Within rVV10, a sheet of Mg2VI6 (P-31m) (1 layer) is found to have a formation energy of -1.1 eV/atom.
Al₂Cu₃Zn (Imma) was studied in vdW-DF2 (remark: doubtful: it includes the strain energy of another functional's geometry), where its formation energy equals 0.0 eV/atom.
AgCdY₁₀ (I4/mmm) was studied in PET-MAD-S 1.6 (machine-learned potential), where its formation energy equals -0.1 eV/atom.
Within PET-OMAD-S (machine-learned potential), Ge₂Si₄TaTi₂ (C2) is found to have a formation energy of -0.6 eV/atom.
GeTaTi₂ (P4/mmm) was studied in DFT-PBEsol, where its formation energy equals -0.4 eV/atom.
Within MACE-MPA-0 (machine-learned potential), Ag₂CuSc₃Se₆ (P-31m) is found to have a formation energy of -1.1 eV/atom.
Within DFT (LDA), CuScY (P4/nmm) (remark: doubtful: it includes the strain energy of another functional's geometry) is found to have a formation energy of -0.2 eV/atom.
Ni₃Ti₅ (P4/mmm) was studied in DFT-PBEsol, where its formation energy equals -0.3 eV/atom.
Within DFT-PBEsol, KScSeTe (R3m) is found to have a formation energy of -1.4 eV/atom.
Within SOGGA11, Al₄Au₈BaSn₄Sr₃ (I4mm) is found to have a formation energy of -0.7 eV/atom.
Br₂Cl₄PdTl₂ (I4/mmm) was studied in DFT-r2SCAN, where its formation energy equals -0.9 eV/atom.
Within DFT-PBEsol, BaLa2Se3 (P-3m1) is found to have a formation energy of -2.0 eV/atom.